[r2SCAN] SnCuAg2Se4 [I-4, no. 82], (100) facet, 11.7 Å thick film (remark: doubtful: the gap is so narrow that the bands may be crossed or inverted): calculated energy band gap = 0.03 eV
[LDA] Mo4W3Ta [Pmmm, no. 47]: mean density of states in a window of roughly ±0.4 eV centred on EF = 0.484 states/eV per atom
[HSE06] Ni2FeNb [I4/mmm, no. 139] (remark: doubtful: it includes the strain energy of another functional's geometry): formation enthalpy = -0.09 eV atom⁻¹
[HSE06] cubic ZrBaO3: calculated largest gap near EF = 4.689 eV, calculated HOMO-LUMO gap = 4.689 eV; vs experiment: band gap 5.3 eV (cubic perovskite)